Simulation summary

Crystal; Space group; Case; Functional; Result
Al3Ga2InSb6; R3; -; DFT-r2SCAN; "density 4.889 g/cm³; mean distance to the nearest neighbour 2.676 Å; lattice constant a 7.603 Å; lattice constant c 21.69 Å; mean distance from the Sb site to its 4 nearest neighbours 2.697 Å"
MoRu3N2; P3m1; -; DFT-HSE06; calculated band gap 0.0 eV
MnPd5As; P4/mmm; spins parallel; DFT-r2SCAN; volume 16 Å³/atom
SnSc2ZnO6; R3; -; DFT-PBEsol; "onset of strong absorption (10 per μm) 4.071 eV; reflectance at 589 nm 15.25 %; refractive index at 589 nm 2.282; extinction coefficient at 589 nm 0.000; refractive index at 193 nm 2.111; extinction coefficient at 193 nm 1.207"
C10H8I2N2Pt; C2/c; at 6 GPa; r2SCAN+D3(BJ); hole mass (harmonic mean over directions) 1.855 m_e
TaNb9; P4/mmm; -1% biaxial strain in the (001) plane; DFT-r2SCAN; "lattice constant a 3.267 Å; lattice constant c 16.71 Å; density 9.471 g/cm³; mean distance to the nearest neighbour 2.848 Å; shortest distance from Nb to its first shell of neighbours 2.844 Å; longest distance from Nb to its first shell of neighbours 2.860 Å"
ZrIr3Ga2; P4/mmm; at 5 GPa; DFT-HSE06; calculated band gap 0.0 eV
AlCuCoRu; P4mm; +3% shear, axes [001] and [110]; DFT-PBEsol; "density of states within about 0.2 eV of the Fermi level 1.170 states/eV per atom; mean Fermi velocity 2.582 10⁵ m/s; spin polarisation near the Fermi level -38.68 %; largest spin moment on one atom 1.054 μB; energy relative to the unstrained cell 5.144 meV/atom; shear stress 4.556 GPa"
H6VO3F3; R3m; -; HLE17; net magnetic moment 0.2 μB/atom
Zr4PtCu; I422; +1% biaxial strain in the (100) plane; EAM (force field); volume 20 Å³/atom
Sn2InPd12; I4/m; in the unit cell of Ag12InSn2; WC; density of states within about 0.4 eV of the Fermi level 0.765 states/eV per atom
Pb3Ge2O7; R-3c; -; DFT-HSE06; calculated band gap 3.4 eV